{"formula": "Li5PdCuSi2", "sg": "#156", "xc": "r2SCAN", "magnetization M [μB per atom]": 0.00}
{"formula": "CsK2PO4", "sg": "#121", "case": "temperature: 300", "xc": "PET-OMAD, anharmonic (SCPH), at 300 K (on a structure that the potential relaxed and DFT didn't)", "volume at 300 K from SCPH with a machine-learned potential [A^3/atom]": 18.94}
{"formula": "beta-Bi2O3", "xc": "r2SCAN", "high-frequency dielectric constant": 5.72, "lowest optical phonon frequency at Γ [cm^-1]": 30, "maximum zone-center phonon frequency with LO-TO splitting [cm^-1]": 646}
{"formula": "NaW3Se9", "sg": "#1", "xc": "r²SCAN+rVV10", "magnetization M [μB per atom]": 0.00}
{"formula": "AlS", "sg": "P63/mmc", "xc": "DD-RSH-CAM", "calculated lowest direct band-to-band transition energy minus band gap in DD-RSH-CAM [eV]": 1.03}
{"formula": "BaZn2GeSi", "sg": "#107", "xc": "r2SCAN", "E_f [eV per atom]": -0.40}
{"formula": "As4Te3S3", "sg": "Pc", "xc": "r²SCAN+rVV10", "total (electronic + ionic) dielectric constant": 13.8}
{"formula": "ScRuP", "sg": "#62", "xc": "r²SCAN+rVV10", "E_f [eV per atom]": -1.25}